When He migration by the interstitial mechanism in RhAl (space group Pm-3m) (under 1 bar of He, as if the solution stayed dilute and no compound formed) is calculated with r²SCAN+rVV10 + harmonic transition-state theory on rescaled r²SCAN geometries and vibrations (remark: not checked against measurements), the log₁₀ of the permeability Φ (atoms m⁻¹ s⁻¹) at 100 °C is -65.2, the log₁₀ of the permeability Φ (atoms m⁻¹ s⁻¹) at 400 °C is -28.4 and the log₁₀ of the permeability Φ (atoms m⁻¹ s⁻¹) at 800 °C is -11.4. When interstitial H diffusion in Ti5Si3 (space group #193) (without tunneling correction, parallel to [001] (fastest direction), H2 pressure of 1 bar, dilute-solution approximation, ignoring compound precipitation) is calculated with RPBE + harmonic transition-state theory on rescaled r²SCAN geometries and vibrations (remark: not checked against measurements), the log₁₀ of the permeability Φ (atoms m⁻¹ s⁻¹) at 800 °C is 18.7. We ran r²SCAN+rVV10 + harmonic transition-state theory on rescaled r²SCAN geometries and vibrations on interstitial N diffusion in Au (space group #225) (at 1 bar N2, assuming a dilute solution and no compound formation) (remark: the same calculation in r2SCAN missed its lab check on diffusivities) and found that its log₁₀ of the permeability Φ (atoms m⁻¹ s⁻¹) at 100 °C is -41.7, its log₁₀ of the permeability Φ (atoms m⁻¹ s⁻¹) at 400 °C is -14.9 and its log₁₀ of the permeability Φ (atoms m⁻¹ s⁻¹) at 800 °C is -2.4. When interstitial O diffusion in NbC (space group #225) (lowest-energy state has O occupying a C site with that C displaced, O2 partial pressure 1 bar, assuming dilute solution and no compound) is calculated with PBEsol + harmonic transition-state theory on rescaled r²SCAN geometries and vibrations (remark: not checked against measurements; the defect's cell may have distorted, which slightly raises its energy; reaching this path from the most stable site may cost more), the log₁₀ of the permeability Φ (atoms m⁻¹ s⁻¹) at 100 °C is -20.6, the log₁₀ of the permeability Φ (atoms m⁻¹ s⁻¹) at 400 °C is -3.5 and the log₁₀ of the permeability Φ (atoms m⁻¹ s⁻¹) at 800 °C is 4.5.